According to DFT-r2SCAN, the C_Si–C_Si center in beta-N4Si3 (P6_3/m) (charge +1, Cs symmetry, local vibrational mode: the 4th highest of 5, mainly a stretch of N-C, in a phonon gap) (remark: its lab check passed, but had no case like this; may lie within the host's longitudinal optical band) has an isotope shift of the harmonic wavenumber (¹³C in place of ¹²C at both of the defect's C) of -8.7 cm-1 and an isotope shift of the harmonic wavenumber (¹⁵N in place of ¹⁴N at an N 1.54 Å from the defect's C) of -7.6 cm-1.
At the DFT-r2SCAN level, the B_Si–H_i center in N2OSi2 (Cmc2_1) (charge 0, C1 symmetry, local vibrational mode: the 2nd highest of 2, in a phonon gap) (remark: its lab check passed, but had no case like this) shows an isotope shift of the harmonic wavenumber (¹⁸O in place of ¹⁶O at an O 0.96 Å from the defect's H) of -19.2 cm-1.